First-principles data

crystal & space group & case & theory & remark & result \\
\hline
non-crystalline In-Ga oxide of metal composition In:Ga = 1:1 & - & O atom (bonded to 2 In and 1 Ga; 3.30 Å from the defect) at interstitial H (charge +1; as a hydroxyl; nearest metals Ga at 2.5 Å, In at 2.7 Å, In at 2.7 Å, Ga at 2.8 Å and In at 3.1 Å) & DFT-r2SCAN & not checked against measurements; a learned potential made the glass; without the cell's charged background, about 0.2 eV higher per unit of positive charge; with the core hole its sign may differ & initial-state O 1s binding-energy shift (relative to its element's mean in the defect-free film) -0.22 eV; initial-state O 1s binding-energy shift (relative to the same atom without the defect) -0.29 eV \\
bare zinc-blende ZnS(110) & - & surface Zn atom (bonded to 3 S, and to O of the adsorbate; 2.0 Å below the adsorbate-free surface's top heavy atom) beside reacted O3 (split into 3 × O (on S and Zn)), adsorbed at an areal density of 0.82/nm² & r²SCAN+rVV10 & other products may be lower & shortest bond length Zn-S 2.32 Å; longest bond length Zn-S 2.35 Å; bond length Zn-O (to the adsorbate) 1.99 Å \\
gaseous InEt2 & - & name: diethylindium & binary-encounter-Bethe (BEB) theory on G0W0 levels//ωB97X-D3(BJ) & this method missed its lab check & peak total electron-impact ionization cross section 17.7 Å² \\
reaction HMe-amd* → Me-amd* + H* on Co(0001) & - & HMe-amd: N,N'-dimethylacetamidine, Me-amd: N,N'-dimethylacetamidinate & RPBE//rev-vdW-DF2 & - & energy of the transition state relative to the gas-phase reactant 0.52 eV \\
HfZrO4 & Pc & Al on Hf's site next to W on Hf's site, polar orthorhombic phase, Hf and Zr in alternate (001) planes, charge -1, spin 1, about C1 symmetry, nucleus: Hf with 7 O at 2.05 to 2.26 Å, 3.54 Å from the atom with the most spin & DD-PBE0 on HSE06 geometries & - & net spin on the atom (in its Voronoi cell) 0.003 electrons \\
baddeleyite-type hafnium dioxide & - & Hf-site Mg adjacent to Hf-site Ta (Mg_Hf–Ta_Hf), charge -2, spin 1/2, about C1 symmetry, nucleus: O with 1 Hf at 1.97 Å, 1 Ta at 1.99 Å and 1 Mg at 2.15 Å, 1.99 Å from the atom with the most spin & r²SCAN on HSE06 geometries & in a test radical the isotropic part was over 25% off the all-electron value & isotropic ¹⁷O hyperfine coupling a 1.25 MHz; axial ¹⁷O hyperfine coupling b (A∥ = a + 2b) -3.22 MHz \\
OH-terminated 4H-SiC(0001), one OH per outermost Si atom & - & ordered monolayer of the aminosilane C10H16F9NSi (O-H* + R-SiMe2(NMe2) → O-SiMe2R* + HNMe2, R = 1H,1H,2H,2H-perfluorohexyl) & optB88-vdW on rev-vdW-DF2 geometries & this kind of calculation missed its lab check; on the hexagonally stacked one of this polytype's two terraces & packing density with the lowest energy per molecule (out of 2.04, 2.44 and 3.05) 2.04 molecules/nm² \\
alpha-aluminium oxide & - & O-site C adjacent to Al-site Zn (C_O–Zn_Al), charge 0, spin 1/2, about C1 symmetry, nucleus: Al with 6 O at 1.83 to 1.98 Å, 2.89 Å from the atom with the most spin & DFT-HSE06 & this charge is never the stable one; the isotropic part lacks core polarization & isotropic ²⁷Al hyperfine coupling a 19.7 MHz; axial ²⁷Al hyperfine coupling b (A∥ = a + 2b) 1.68 MHz \\